First-principles data

PaAlC2(10-11) slab [P3m1] | r2SCAN meta-GGA | surface energy 1.1 J/m²
Sc3Ge6SbTe12 [P-1] | r²SCAN+rVV10 | calculated least direct gap 0.78 eV
AgAlF6 [C2/m] | r²SCAN+rVV10 | net moment 0.0 μB per atom
KSr4Hf3Ti2ON9 [P4/nmm] | HSE06 hybrid DFT | calculated band gap 2.1 eV
Ti7In2Ga2B8(010) slab [Pmn21] | DFT (PBEsol) | work function 4.4 eV
Fe6CoSb4 [P4/mmm] | r2SCAN meta-GGA | volume 18 Å³ per atom
Ti2Ru5OsAl4 [P-3m1] | SCAN | energy of formation -0.9 eV per atom
monoclinic CuO(111) slab [C2/c] | r²SCAN+U+rVV10 | ionization potential 5.7 eV [measured: CuO (monoclinic, C2/c): ionisation energy = 5.42 eV]
SrLaN3(100) slab [Cmcm] | r2SCAN meta-GGA | ionization potential 2.3 eV
PrCuGe3 [Cmmm] | r2SCAN meta-GGA | density 7.11 g/cm³ | energy above competing phases 56 meV/atom | states at Fermi level 0.26 per eV per atom
Ti5Hg3B4CN [P3m1] | r2SCAN meta-GGA | density 8.63 g/cm³ | energy above competing phases 40 meV/atom | cohesive energy 5.34 eV/atom | states at Fermi level 0.38 per eV per atom
Ga3PSe3 [C2221] | r²SCAN+rVV10 | volume 23 Å³ per atom